In2Al3P4As (R3m, No. 160) by PET-OMat-S (machine-learned potential) (remark: without LO-TO splitting) -> top optical phonon 431 cm-1